Calculations on a neutral Ge interstitial (Ge_i) in GeS3Sn4Te2 [Cm] (30-atom simulation cell, with respect to the elemental phases) with GGA-PBE (remark: doubtful: it includes the strain energy of another functional's geometry) yield a defect formation enthalpy ΔHf of 2.05 eV.
Calculations on a neutral S vacancy (VS) (next to 1 Fe, 2 Ni and 1 Sb) in FeNiS2Sb2 [Pm] (24-atom simulation cell, with respect to the elemental phases) with GGA-PBE (remark: doubtful) yield a defect formation enthalpy ΔHf of 2.06 eV.